Calculated properties

formula; space group; system; method; DOS within ~0.2 eV of EF [states/eV per atom]
In6BaSi2; P4/mmm; on the lattice of BaIn6Al2; optPBE-vdW; 0.565
In4GeS3; I4/mmm; at 1 GPa; DFT-PBEsol; 0.258